Calculated properties

GGA-PBEsol gives Si substituting for Ga in LaGa3 (P63/mmc) (1 in 18) a DOS within ~0.4 eV of E$_F$ of 0.304 states/eV per atom.
HSE gives a neutral copper-site vacancy in cubic Cu$_3$SbSe$_4$ (P$\bar{4}$3m) (32-atom supercell) a DOS within ~0.4 eV of E$_F$ of 0.308 states/eV per atom.
r²SCAN gives Hf substituting for Ca in CaLa5 (P4/mmm) (1 in 4) a DOS within ~0.4 eV of E$_F$ of 1.400 states/eV per atom.
vdW-DF-C09 predicts that Mn substituting for Ti in Ti2Si3 (P63/mmc) (1 in 16) has a DOS within ~0.4 eV of E$_F$ of 0.576 states/eV per atom, a spin polarization near the Fermi level of -0.33 %, a total spin magnetic moment of the cell of 2.299 μB and a max. atomic spin moment m$_s$ of 2.267 μB.
GGA-PBEsol predicts that a neutral gallium antisite on the manganese site in orthorhombic MnCo$_3$Ga$_2$ (Cmmm) (24-atom supercell) has a DOS within ~0.4 eV of E$_F$ of 0.618 states/eV per atom, a spin polarization near the Fermi level of 32.15 %, a total spin magnetic moment of the cell of 13.77 μB and a max. atomic spin moment m$_s$ of 2.933 μB.
r²SCAN predicts that a neutral ruthenium antisite on the iridium site (site 3 of 3) in monoclinic RuIr$_3$ (C2/m) (32-atom supercell) has a DOS within ~0.4 eV of E$_F$ of 0.878 states/eV per atom.
HSE predicts that zinc replacing gallium (4-fold site) in monoclinic Y$_2$PdGa$_2$ (C2/m) (12.5% Zn-doped) has a DOS within ~0.4 eV of E$_F$ of 0.540 states/eV per atom.
r2SCAN+SOC gives Ta3V2C5 (C2/m) a DOS within ~0.4 eV of E$_F$ of 0.353 states/eV per atom.